Cu2HgSiSe2S2 [Pmn21, orthorhombic], random alloy
functional: r²SCAN
mean nearest neighbour distances (Cu–Se): 2.43 Å
mean nearest neighbour distances (Cu–S): 2.30 Å
mean nearest neighbour distances (Hg–Se): 2.66 Å
mean nearest neighbour distances (Hg–S): 2.61 Å
mean nearest neighbour distances (Si–Se): 2.29 Å
mean nearest neighbour distances (Si–S): 2.16 Å

AuAl0.476In1.524 [Fm-3m, cubic], random alloy
functional: r²SCAN
mean nearest neighbour distances (Au–Al): 2.68 Å
mean nearest neighbour distances (Au–In): 2.82 Å

InP0.889As0.111 [F-43m, cubic], random alloy
functional: r2SCAN+rVV10
mean nearest neighbour distances (In–P): 2.55 Å
mean nearest neighbour distances (In–As): 2.61 Å

Gd0.375Ca0.625TiO3 [Pnma], random alloy
functional: r2SCAN+U
mean nearest neighbour distances (Gd–O): 2.46 Å
mean nearest neighbour distances (Ca–O): 2.51 Å